Simulation summary

S→Ir substitution (S in place of Ir) at the Σ3 (112)[1-10] symmetric tilt GB in CsCl-structure IrAl, Γ = 1/0.88 atoms/nm² / DFT-PBEsol (remark: not checked against measurements) / free-surface minus interface segregation energy per solute atom (Rice-Wang, negative = embrittling), with the most stable site on either fracture surface: -3.42 eV
substitutional P on Si sites at the (011) twin boundary of C54-TiSi<sub>2</sub>, areal solute density 1/1.13 nm⁻², indices referred to a cell with a < b < c / RPBE (remark: not checked against measurements; the fracture surfaces are metastable) / free-surface minus interface segregation energy per solute atom (Rice-Wang, negative = embrittling), with the most stable site on either fracture surface: -0.48 eV
Cu at the Σ3 (112)[1-10] symmetric tilt grain boundary of bcc Mo, Γ = 1/0.73 atoms/nm² / DFT-PBEsol (remark: only its sign in r2SCAN was checked against measurements) / Rice-Wang ΔW<sub>sep</sub> per solute, no solute migration to a better surface site after cleavage (< 0 embrittling): -0.78 eV
cobalt at the coincidence interface joining Cu(111) to a graphene bilayer, solute coverage of one atom per 0.66 nm², surface unit cells matched 12:13, relative rotation 16.1°, -1.5% and -1.5% strain on graphene / r2SCAN+rVV10 (remark: the same calculation in r2SCAN missed its lab check; an idealized interface, with no sites tried inside the graphene) / Rice-Wang change in work of separation per solute atom, solute on the Cu fracture surface (negative if embrittling): 0.00 eV / solute-induced change in work of separation, with the solute on the Cu side after fracture: 0.00 J/m²
W at the coincidence interface of Ru(0001) with Ti(0001), one solute atom per 1.01 nm², matched at 16:13 surface cells, rotated by 13.9°, Ti strained by 2.2% and 2.2% / DFT-PBEsol (remark: the same calculation in r2SCAN missed its lab check; an idealized interface, with no sites tried inside the Ti; the conductor would break within itself first) / Rice-Wang change in work of separation per solute atom, solute on the Ti fracture surface (negative if embrittling): 2.75 eV
B at the coincidence interface of W(001) with TiN(001), one solute atom per 0.80 nm², matched at 8:9 surface cells, rotated by 45°, TiN strained by -0.2% and -0.2% / DFT-PBEsol (remark: the same calculation in r2SCAN missed its lab check; an idealized interface, with no sites tried inside the TiN) / Rice-Wang strengthening energy per solute atom (positive = strengthening, negative = embrittling), solute remaining on the TiN surface: 3.72 eV
Ti at the coincidence interface of Ir(111) with O-terminated α-quartz SiO2(0001), one solute atom per 0.83 nm², matched at 13:4 surface cells, rotated by 13.9°, SiO2 strained by -0.4% and -0.4% / DFT-PBEsol (remark: the same calculation in r2SCAN missed its lab check; an idealized interface, with no sites tried inside the SiO2; the partner has distorted; the fracture surfaces are metastable; the bare oxygen-rich face may have a lower form) / Rice-Wang change in work of separation per solute atom, solute on the Ir fracture surface (negative if embrittling): 1.99 eV
interstitial N at the coincidence interface of tetragonal MoSi2(110) with β-Si3N4(0001), one solute atom per 0.53 nm², matched at 3:1 surface cells, rotated by 29.9°, Si3N4 strained by 3.1% and 2.8% / RPBE (remark: the same calculation in r2SCAN missed its lab check; an idealized interface, with no sites tried inside the Si3N4; the fracture surfaces are metastable) / Rice-Wang strengthening energy per solute atom (positive = strengthening, negative = embrittling), solute remaining on the MoSi<sub>2</sub> surface: -0.83 eV